Simulation summary

r²SCAN+rVV10 gives Rb2MgBr4 (space group I4/mmm) a ρ of 3.66 g cm⁻³, an energy above the lowest-energy combination of other phases of 8 meV per atom and an atomisation energy per atom of 3.23 eV atom⁻¹.
r²SCAN+rVV10 predicts that Pt3Te7 (space group P-3, no. 147) has a ρ of 9.63 g cm⁻³, an energy above the lowest-energy combination of other phases of 38 meV per atom, an atomisation energy per atom of 3.94 eV atom⁻¹ and a Fermi-level density of states of 0.33 per eV per atom.